formula, space group, case, theory, remark, result, measured
HfZrO4, "Pc, monoclinic", "Si_Hf-F_O complex, ordered mixed crystal", HSE06, some electrons of F_O–Si_Hf(-2) may be the host's own, (-/2-) defect level above the top of the valence band 5.10 eV; (-/2-) defect level below the bottom of the conduction band 0.48 eV, -
C12H16CaK2N12O16, C2/m, Ba on K's site, HSE06, further charges may be stable, (+/0) defect level above the top of the valence band 5.60 eV; donor ionization energy (+/0) 0.61 eV, -
(10-11) Ba2TeSe surface, "R-3m, rhombohedral", terminated by half a plane of Te over Ba, r²SCAN+rVV10, -, occupied surface-state energy relative to the VBM 0.43 eV; half the trace of the surface stress tensor (tensile positive) 0.1 N/m, -
LiLa2ReO6, P21/c, "(001) surface, ending in 2 O over LiRe, from the bulk band edges", HSE06, -, ionization potential (IP) 6.20 eV, -
(2 2 1) LaMgB3O7 surface, "Cmme, orthorhombic", terminated by half a plane of O over B, r²SCAN, -, surface energy per unit area 0.99 J/m2, -
Sr2ZnP2, "Ibam, orthorhombic", "Zn_Sr, optimal growth conditions for forming the defect", r²SCAN+rVV10 with HSE06 band edges, further charges may be stable, energy of formation for net charge 0 with the electron chemical potential at the VBM 1.60 eV; energy of formation for net charge -1 with the electron chemical potential at the VBM 2.52 eV; energy of formation for net charge -2 with the electron chemical potential at the VBM 3.38 eV, -
ZnSiSb2, I-42d, "interstitial Sb, in the growth that favours it most", r²SCAN+rVV10 with HSE06 band edges, -, energy of formation for net charge +1 with the electron chemical potential at the VBM 2.90 eV; energy of formation for net charge 0 with the electron chemical potential at the VBM 3.18 eV; energy of formation for net charge -1 with the electron chemical potential at the VBM 3.72 eV; energy of formation for net charge -2 with the electron chemical potential at the VBM 5.21 eV, -
(1 0 1) Nb2Rh2GaSb surface, "I-42d, tetragonal", "terminated by half a plane of Rh over NbSb, Rh and NbGa", r²SCAN, -, outward displacement of the outermost Rh atoms relative to the slab centre -0.22 Å, -
La5V3O7S6, Pmmn, "(001) surface, ending in S over 2 La", r²SCAN, -, work function 3.97 eV, -
Zn2MoO4(TeO3), "P2_1, monoclinic", -, r²SCAN, -, energy above the hull (EAH) 0.0 meV/atom; cohesive energy per atom 4.49 eV/atom; density 4.96 g/cc; formation energy E_f calculated with spin–orbit coupling (SOC) -1.689 eV/atom, "density 4.978 g/cm³ (monoclinic, from X-ray cell)"
BeGeN2, "Pna2_1, orthorhombic", "Va_Ge, atomic chemical potentials pinned by the products of host decomposition", r²SCAN with HSE06 band edges, further charges may be stable, formation energy with the Fermi level at midgap 6.63 eV, -
ZnInGaO4, "R3m, rhombohedral", Va_Zn, HSE06, further charges may be stable, "ZPL (e⁻ capture at q = -1) 1.52 eV; d_FC (electron capture, initial charge state -1) 1.14 eV; average phonon energy for electron capture in charge state -1 48 meV; lower limit on the Huang–Rhys factor for electron capture by a center of charge -1 23.9; classical barrier height E_b for radiationless electron capture at defect charge -1 0.03 eV", -
(0 1 0) MnP2O7 surface, "P2_1/c, monoclinic", terminated by O over O, r²SCAN+U, -, "Mn magnetic moment (topmost sites, within atomic spheres) 3.26 Bohr magnetons", -
(0001) Nd2TeS2 surface, "P-3m1, trigonal", terminated by S over Nd, r²SCAN+rVV10, 4f levels left out, half the trace of the surface stress tensor (tensile positive) 2.9 N/m, -
alpha-PbO2-type GeO2, "Pbcn, orthorhombic", N_O, r²SCAN with HSE06 band edges, -, unpaired electron count at charge +3 0.00; unpaired electron count at charge +2 1; unpaired electron count at charge +1 0.00; unpaired electron count at charge 0 1; unpaired electron count at charge -1 0.00, -
Lu3ScO6, "R-3, rhombohedral", H_i, r²SCAN with HSE06 band edges, -, (+/-) defect level above the top of the valence band 3.54 eV; (+/-) defect level below the bottom of the conduction band 2.41 eV, -
stannite CuZn2InS4, "I-42m, tetragonal", "Cu_Zn, optimal growth conditions for forming the defect", r²SCAN with HSE06 band edges, -, energy of formation for net charge 0 with the electron chemical potential at the VBM 0.21 eV; energy of formation for net charge -1 with the electron chemical potential at the VBM 1.11 eV, -
WO3, "P-42_1m, tetragonal", "C_O, at (0.24, 0.74, 0.51) on a 4e lattice site", HSE06, "further charges may be stable; The perfect crystal gains by a distortion that a defect or a carrier set off in another calculation, so it is probably unstable at 0 K, and these numbers are for the undistorted form", (4+/3+) defect level above the top of the valence band 2.31 eV; (4+/3+) defect level below the bottom of the conduction band 0.17 eV; (3+/2+) defect level above the top of the valence band 2.38 eV; (3+/2+) defect level below the bottom of the conduction band 0.10 eV; (2+/+) defect level above the top of the valence band 2.44 eV; (2+/+) defect level below the bottom of the conduction band 0.04 eV, -
bonshtedtite (Na3Fe(CO3)(PO4)), -, "(1 0 0) face, terminated by O over O and NaFeO2", r²SCAN+U, -, "calculated E_g,surf 3.48 eV", -
(2 0 -1) SrNb2O6 surface, "C2/m, monoclinic", "terminated by O over Nb, from the bulk band edges", r²SCAN, -, E_vac − E_CBM 5.47 eV, -
(1 1 0) BaLa2PdO5 surface, "P4/mbm, tetragonal", terminated by half a plane of Ba2O2 over La, r²SCAN, -, "calculated E_g,surf 2.33 eV", -
Ba2Ca(BO3)2, "C2/m, monoclinic", Ca_Ba, r²SCAN with HSE06 band edges, -, emission linewidth at room temperature for electron capture by the +1 charge state 0.77 eV, -
ZrRuAs, P-62m, "(0001) surface, ending in Zr3As over Ru3As2 and, on the other side, ending in Ru3As2 over Zr3As", r²SCAN, -, γ_avg 2.11 J/m2; half the trace of the mean surface stress tensor (tensile positive) 1.1 N/m, -
Cs2Ni3S4, "P6_3/mmc, hexagonal", "Cl_S, at (0, 0, 0.15) on a 4e lattice site", r²SCAN+rVV10 with HSE06 band edges, further charges may be stable, unpaired electron count at charge +1 0.00; unpaired electron count at charge 0 1; unpaired electron count at charge -1 0.00, -